First-principles data

| Formula | Symmetry | System | Theory | Driving force (−ΔE) for reaction with solid Si [eV per Si atom] | Relative mass increase Δm/m$_0$ for the first Si uptake step [%] |
|---|---|---|---|---|---|
| BLi | P6$_3$/mmc | species: Si | r2SCAN meta-GGA | 0.61 | 32.5 |